When holes in MoO2F2 (Cmcm) is calculated with HSE06+SOC, the Seebeck coefficient at 600 K (doping 1e+18 per cm³) is 720 μV/K, the Seebeck coefficient at 600 K (doping 1e+19 per cm³) is 522 μV/K, the Seebeck coefficient at 600 K (doping 1e+20 per cm³) is 324 μV/K and the Seebeck coefficient at 600 K (doping 1e+21 per cm³) is 129 μV/K.